DFT results

Calculations on TiFe2PbO6 [#146] with PW91 yield a directionally averaged hole effective mass (harmonic mean) of 1.946 m_e and a maximum site-projected spin moment of 3.750 μB.
With PBE, we obtain for Al4Sb3As [P3m1] (remark: doubtful: the gap is so narrow that the bands may be inverted) a directionally averaged hole effective mass (harmonic mean) of 0.184 m_e.
Calculations on scandium orthoaluminate (ScAlO3) [#155] (+1.5% biaxial strain in the (11-20) plane) with PBEsol (remark: doubtful) yield a directionally averaged hole effective mass (harmonic mean) of 1.806 m_e.
Calculations on niobyl arsenate (NbAsO5) [#129] (+2% uniaxial strain along [110]) with RPBE (remark: doubtful) yield a directionally averaged hole effective mass (harmonic mean) of 2.137 m_e.
Calculations on ordered InSe0.25S0.75 [#6] (+2.4% shear strain between [001] and [010]) with PBEsol yield a directionally averaged hole effective mass (harmonic mean) of 0.301 m_e, a strain energy of 0.866 meV/atom and a shear stress σs of 0.527 GPa.
With PBE, we obtain for M'-type lutetium orthotantalate (+1% biaxial strain in the (001) plane) a directionally averaged hole effective mass (harmonic mean) of 2.199 m_e.
Calculations on Pb2ZrTiO6 [Pmm2] with PBE yield a directionally averaged hole effective mass (harmonic mean) of 0.572 m_e.